Computed values

At the r2SCAN+D3(BJ)-ATM+SOC level, the (110) surface plane of ScAuZnAl (space group F4̄3m, No. 216) (d_slab = 9.1 Å) shows a D(E) averaged from about 0.2 eV below to about 0.2 eV above E_F of 0.400 states/eV per atom.

At the GGA-PBEsol level, calcium metaniobate (CaNb₂O₆) (space group C2/m, No. 12) (remark: doubtful) shows a harmonic average of the effective mass of holes over crystal directions of 1.376 m_0.

At the r2SCAN+rVV10 level, ZrCoGe (space group Cmc2₁, No. 36) shows an atomic volume of 16 Å³ per atom.

At the PET-OMat-S (machine-learned potential) level, the Ni_Cu defect (site 2 of 2) in Cu₃Zn (space group I4/mmm, No. 139) (1 out of 24) shows a substitution energy of -0.1 eV.

At the HISS level, the neutral Vac_Mg defect (site 1 of 2) in Mg₂Pb₂SnS₅ (space group R3m, No. 160) (30-atom host supercell) shows a computed largest eigenvalue gap in the neighborhood of the Fermi level of 1.190 eV and a computed energy separation between the highest filled and lowest empty states of 0.468 eV.

According to LDA, CuSn2 (space group Fm-3m) (remark: doubtful) has a D(E) averaged from about 0.4 eV below to about 0.4 eV above E_F of 0.475 states/eV per atom.

At the MACE-MPA-0 (machine-learned potential) level, HfPtNiIn (space group F4̄3m, No. 216) shows a ΔE_f of -0.6 eV per atom.

According to HSE, the neutral Vac_Mg defect (site 1 of 4) in ordered Mg₂Sn₁.₅Ge₁.₅O₈ (space group P3m1, No. 156) (26-atom host supercell) has a computed largest eigenvalue gap in the neighborhood of the Fermi level of 2.899 eV, a computed energy separation between the highest filled and lowest empty states of 0.000 eV, a total magnetic moment per cell of 2 Bohr magnetons and a largest single-site spin moment (m_max) of 0.560 Bohr magnetons.

According to LDA, KIBr (space group C2/m) (remark: doubtful: it includes the strain energy of another functional's geometry) has an enthalpy of mixing ΔH_mix from the C2/m end members KBr₂ and KI₂ of -41.12 meV atom⁻¹.

According to SevenNet-l3i5 (machine-learned potential), FePd₂Zn (space group P4/mmm, No. 123) has an isotropic shear modulus μ (Hill approximation) of 31.56 GPa, a Hill-averaged Young's modulus of 87.97 GPa, an elastic stiffness coefficient c11 of 182.0 GPa, an elastic stiffness coefficient c12 of 98.42 GPa, an elastic stiffness coefficient c13 of 125.1 GPa and an elastic stiffness coefficient c33 of 184.7 GPa.

At the GGA-PBEsol level, a neutral Ge vacancy in Ti5Ge2Si (space group Fmmm) (32-atom cell, from the pure elements) shows a defect formation energy of 3.0 eV.

According to HSE, Na4AlGaF10 (space group C2/m) has an atomic volume of 13 Å³ per atom.